Calculated properties

[r2SCAN+rVV10] bare rutile SnO2(110), ligand transfer O* + COF2 → O-COF* + F*, which hands F to a top Sn atom (originally bonded to 5 O), 1.29 nm² cell (remark: sensitive to the slab's thickness): length of the F–Sn bond formed in the reaction, in the product geometry = 1.92 Å, length of the C–O bond formed in the reaction, in the product geometry = 1.29 Å